First-principles data

Crystal	System	Functional	Remark	Log10 of the uptake rate on Mo(110) over that on dried SiO2 (250 °C)	Log10 of the uptake rate on Mo(110) over that on dried SiO2 (400 °C)	Log10 of the uptake rate on Mo(110) over that on dried SiO2 (550 °C)
bare Mo(110) versus dried amorphous SiO2, with strained, exposed Si and 1.4 free OH per nm²	initial uptake of MoCl5 after the inhibitor (dimethylamino)trimethylsilane (100 Pa; a layer with a one-molecule gap in each cell wherever it stays, which leaves dried SiO2 with none), precursor pressure at the surface 10 Pa	transition-state theory on optB88-vdW//r2SCAN+rVV10 (no better than guessing on published processes)	r2SCAN+rVV10 missed its lab check on sticking probabilities; first steps on ideal surfaces, not a film's selectivity; one patch of a glass that a learned potential made; the slab has a lower form; this approach missed its lab check on selectivity; uptake on Mo(110) may be too high; uptake on dried SiO2 may be too high	0.0	0.0	0.2